Computed values

Compound; Symmetry; System; Method; Remark; Result
cubic boron nitride; -; C interstitial (Cᵢ); DD-RSH-CAM; "a lower state may be missing; this method missed its lab check on levels"; "zero-phonon line for electron capture in charge state +1 3.60 eV; E_rel (e⁻ capture at q = +1) 0.63 eV; average phonon energy for electron capture in charge state +1 148 meV; lower bound on the Huang–Rhys factor S for electron capture in charge state +1 4.2; classical barrier for electron capture by multiphonon emission at a center of charge +1 3.51 eV; peak photon energy emitted if electron capture by the +1 charge state is radiative 2.97 eV"
β-carborundum; -; Na substituting for C (Na_C); HSE; a less sure level; "no-phonon line energy for hole trapping by the defect in charge state +2 1.13 eV; dFC (hole capture, initial charge state +2) 0.23 eV; average vibrational quantum for hole capture by a center of charge +2 66 meV; ΔEb (classical, nonradiative hole capture, q = +2) 0.86 eV; emission maximum assuming radiative hole capture by a center of charge +2 0.89 eV; emission linewidth at 300 K for hole capture by the +2 charge state 0.31 eV"
2H-tungsten(IV) selenide; -; As substituting for W (As_W); HSE; this method missed its lab check on levels; "zero-phonon line for electron capture in charge state 0 0.95 eV; E_rel (e⁻ capture at q = 0) 0.03 eV; peak photon energy emitted if electron capture by the 0 charge state is radiative 0.93 eV; photoluminescence linewidth at 300 K for recombination of a conduction-band electron with the defect in charge state 0 0.09 eV"
ordered Hf₀.₅Zr₀.₅O₂; No. 65; Ti substituting for Zr (Ti_Zr); HSE; this method missed its lab check on levels; "no-phonon line energy for hole trapping by the defect in charge state -1 3.58 eV; dFC (hole capture, initial charge state -1) 1.20 eV; average vibrational quantum for hole capture by a center of charge -1 75 meV; lower bound on the Huang–Rhys factor S for hole capture in charge state -1 15.9; ΔEb (classical, nonradiative hole capture, q = -1) 1.18 eV; emission maximum assuming radiative hole capture by a center of charge -1 2.38 eV"
zinc blende cadmium(II) sulfide; No. 216; Mo substituting for Cd (Mo_Cd); r2SCAN with HSE06 band edges; -; "no-phonon line energy for hole trapping by the defect in charge state +1 1.45 eV; dFC (hole capture, initial charge state +1) 0.52 eV; average vibrational quantum for hole capture by a center of charge +1 34 meV; lower bound on the Huang–Rhys factor S for hole capture in charge state +1 15.3; ΔEb (classical, nonradiative hole capture, q = +1) 0.42 eV; emission linewidth at 300 K for hole capture by the +1 charge state 0.41 eV"
ordered In₀.₁₂₅Al₀.₈₇₅N; No. 8; Si substituting for N (Si_N), ordered alloy, Wyckoff position 2a, coordinated by 4 Al at an average distance of 1.94 Å; DD-RSH-CAM; this method missed its lab check on levels; "no-phonon line energy for hole trapping by the defect in charge state -1 3.13 eV; dFC (hole capture, initial charge state -1) 0.63 eV; average vibrational quantum for hole capture by a center of charge -1 75 meV; lower bound on the Huang–Rhys factor S for hole capture in charge state -1 8.5; ΔEb (classical, nonradiative hole capture, q = -1) 2.46 eV; emission maximum assuming radiative hole capture by a center of charge -1 2.49 eV"
2H-molybdenum(IV) sulfide; No. 194; Co substituting for Mo (Co_Mo); DD-RSH-CAM; this method missed its lab check on levels; "no-phonon line energy for hole trapping by the defect in charge state -2 0.90 eV; dFC (hole capture, initial charge state -2) 0.03 eV; emission maximum assuming radiative hole capture by a center of charge -2 0.87 eV; emission linewidth at 300 K for hole capture by the -2 charge state 0.10 eV"
α-aluminum trifluoride; No. 167; Cr interstitial (Crᵢ); r2SCAN with HSE06 band edges; "a lower state may be missing; an unsure finite-size correction"; "no-phonon line energy for hole trapping by the defect in charge state +1 5.66 eV; dFC (hole capture, initial charge state +1) 1.73 eV; average vibrational quantum for hole capture by a center of charge +1 59 meV; lower bound on the Huang–Rhys factor S for hole capture in charge state +1 29.4; ΔEb (classical, nonradiative hole capture, q = +1) 2.24 eV; emission linewidth at 300 K for hole capture by the +1 charge state 0.83 eV"
zinc blende Ge₀.₅Si₀.₅; -; W substituting for Ge (W_Ge); HSE; -; "no-phonon line energy for hole trapping by the defect in charge state -1 0.80 eV; dFC (hole capture, initial charge state -1) 0.09 eV; average vibrational quantum for hole capture by a center of charge -1 42 meV; lower bound on the Huang–Rhys factor S for hole capture in charge state -1 2.1; ΔEb (classical, nonradiative hole capture, q = -1) 1.48 eV; emission maximum assuming radiative hole capture by a center of charge -1 0.71 eV"
Al7BN8; Cm; Sn on Al's site, an ordered alloy, on the 4b site with 4 N neighbours at a mean 1.90 Å; HSE; "a charge may not be stable; this method missed its lab check on levels"; "no-phonon line energy for hole trapping by the defect in charge state 0 3.82 eV; dFC (hole capture, initial charge state 0) 1.26 eV; average vibrational quantum for hole capture by a center of charge 0 76 meV; lower bound on the Huang–Rhys factor S for hole capture in charge state 0 16.7; ΔEb (classical, nonradiative hole capture, q = 0) 1.29 eV; emission maximum assuming radiative hole capture by a center of charge 0 2.56 eV"
hexagonal lanthanum(III) oxide; No. 164; Nb substituting for La (Nb_La); r2SCAN with HSE06 band edges; -; "no-phonon line energy for hole trapping by the defect in charge state +1 3.78 eV; dFC (hole capture, initial charge state +1) 1.14 eV; average vibrational quantum for hole capture by a center of charge +1 58 meV; lower bound on the Huang–Rhys factor S for hole capture in charge state +1 19.6; ΔEb (classical, nonradiative hole capture, q = +1) 1.52 eV; emission linewidth at 300 K for hole capture by the +1 charge state 0.68 eV"
β-Si3N4; P63/m; interstitial Cr; DD-RSH-CAM; "a lower state may be missing; this method missed its lab check on levels"; "zero-phonon line for electron capture in charge state +2 4.26 eV; E_rel (e⁻ capture at q = +2) 0.93 eV; average phonon energy for electron capture in charge state +2 76 meV; classical barrier for electron capture by multiphonon emission at a center of charge +2 2.99 eV; peak photon energy emitted if electron capture by the +2 charge state is radiative 3.33 eV; photoluminescence linewidth at 300 K for recombination of a conduction-band electron with the defect in charge state +2 0.66 eV"
YAG (yttrium aluminium garnet); -; W substituting for Al (W_Al), site 16a, first coordination shell 6 × O, average site–O distance 1.92 Å; DD-RSH-CAM; -; "no-phonon line energy for hole trapping by the defect in charge state +1 4.36 eV; dFC (hole capture, initial charge state +1) 1.17 eV; average vibrational quantum for hole capture by a center of charge +1 87 meV; lower bound on the Huang–Rhys factor S for hole capture in charge state +1 13.4; ΔEb (classical, nonradiative hole capture, q = +1) 2.18 eV; emission maximum assuming radiative hole capture by a center of charge +1 3.19 eV"
cubic boron monophosphide; -; Co substituting for B (Co_B); DD-RSH-CAM; this method missed its lab check on levels; "zero-phonon line for electron capture in charge state 0 1.04 eV; E_rel (e⁻ capture at q = 0) 0.13 eV; average phonon energy for electron capture in charge state 0 82 meV; lower bound on the Huang–Rhys factor S for electron capture in charge state 0 1.6; classical barrier for electron capture by multiphonon emission at a center of charge 0 1.61 eV; peak photon energy emitted if electron capture by the 0 charge state is radiative 0.91 eV"
magnesium aluminium oxide spinel; -; Cr substituting for Al (Cr_Al); r2SCAN with HSE06 band edges; this method missed its lab check on levels; "zero-phonon line for electron capture in charge state +1 5.31 eV; E_rel (e⁻ capture at q = +1) 1.03 eV; average phonon energy for electron capture in charge state +1 86 meV; lower bound on the Huang–Rhys factor S for electron capture in charge state +1 12.0; classical barrier for electron capture by multiphonon emission at a center of charge +1 4.43 eV; photoluminescence linewidth at 300 K for recombination of a conduction-band electron with the defect in charge state +1 0.73 eV"
rhombohedral barium titanium oxide; -; Cu substituting for Ti (Cu_Ti); DD-RSH-CAM; this method missed its lab check on levels; "zero-phonon line for electron capture in charge state -1 4.33 eV; E_rel (e⁻ capture at q = -1) 1.33 eV; average phonon energy for electron capture in charge state -1 76 meV; lower bound on the Huang–Rhys factor S for electron capture in charge state -1 17.5; classical barrier for electron capture by multiphonon emission at a center of charge -1 1.70 eV; peak photon energy emitted if electron capture by the -1 charge state is radiative 3.00 eV"
α-Al2O3; R-3c; Zn on Al's site; DD-RSH-CAM; "a lower state may be missing; this method missed its lab check on levels"; "zero-phonon line for electron capture in charge state 0 7.71 eV; E_rel (e⁻ capture at q = 0) 1.65 eV; average phonon energy for electron capture in charge state 0 74 meV; lower bound on the Huang–Rhys factor S for electron capture in charge state 0 22.1; classical barrier for electron capture by multiphonon emission at a center of charge 0 5.58 eV; peak photon energy emitted if electron capture by the 0 charge state is radiative 6.06 eV"
monoclinic hafnium dioxide; -; Ru interstitial (Ruᵢ); HSE; "a lower state may be missing; this method missed its lab check on levels"; "zero-phonon line for electron capture in charge state +2 3.01 eV; E_rel (e⁻ capture at q = +2) 2.21 eV; average phonon energy for electron capture in charge state +2 46 meV; classical barrier for electron capture by multiphonon emission at a center of charge +2 0.07 eV"
AlN (aluminium nitride); -; Be substituting for Al (Be_Al); DD-RSH-CAM; this method missed its lab check on levels; "zero-phonon line for electron capture in charge state 0 4.64 eV; E_rel (e⁻ capture at q = 0) 1.25 eV; average phonon energy for electron capture in charge state 0 64 meV; lower bound on the Huang–Rhys factor S for electron capture in charge state 0 19.5; classical barrier for electron capture by multiphonon emission at a center of charge 0 2.29 eV; peak photon energy emitted if electron capture by the 0 charge state is radiative 3.39 eV"
cuprite dicopper oxide; -; H substituting for O (H_O); HSE; "a charge may not be stable; this method missed its lab check on levels"; "no-phonon line energy for hole trapping by the defect in charge state 0 1.31 eV; dFC (hole capture, initial charge state 0) 0.62 eV; average vibrational quantum for hole capture by a center of charge 0 48 meV; ΔEb (classical, nonradiative hole capture, q = 0) 0.19 eV; emission maximum assuming radiative hole capture by a center of charge 0 0.69 eV; emission linewidth at 300 K for hole capture by the 0 charge state 0.48 eV"
2H-MoSe2; P63/mmc; Ga on Mo's site; r2SCAN+rVV10 with HSE06 band edges; this method missed its lab check on levels; "zero-phonon line for electron capture in charge state 0 0.86 eV; E_rel (e⁻ capture at q = 0) 0.08 eV; photoluminescence linewidth at 300 K for recombination of a conduction-band electron with the defect in charge state 0 0.15 eV"
2H-tungsten(IV) sulfide; -; Sn substituting for S (Sn_S); HSE; -; "zero-phonon line for electron capture in charge state 0 0.96 eV; E_rel (e⁻ capture at q = 0) 0.15 eV; average phonon energy for electron capture in charge state 0 21 meV; lower bound on the Huang–Rhys factor S for electron capture in charge state 0 7.1; classical barrier for electron capture by multiphonon emission at a center of charge 0 1.07 eV; peak photon energy emitted if electron capture by the 0 charge state is radiative 0.80 eV"
cubic BAs; F-43m; interstitial Fe; r2SCAN with HSE06 band edges; a lower state may be missing; "zero-phonon line for electron capture in charge state +1 1.39 eV; E_rel (e⁻ capture at q = +1) 0.08 eV; photoluminescence linewidth at 300 K for recombination of a conduction-band electron with the defect in charge state +1 0.15 eV"
MgO (magnesium monoxide); -; Cr substituting for Mg (Cr_Mg); DD-RSH-CAM; this method missed its lab check on levels; "no-phonon line energy for hole trapping by the defect in charge state 0 5.56 eV; dFC (hole capture, initial charge state 0) 1.78 eV; average vibrational quantum for hole capture by a center of charge 0 72 meV; lower bound on the Huang–Rhys factor S for hole capture in charge state 0 24.8; ΔEb (classical, nonradiative hole capture, q = 0) 2.01 eV; emission maximum assuming radiative hole capture by a center of charge 0 3.78 eV"